DFT results

## CoCrPt2 [I4/mmm, no. 139]
r2SCAN results
average net Bader charge per Cr atom: 1.09 e
average net Bader charge per Co atom: 0.44 e
average net Bader charge per Pt atom: -0.77 e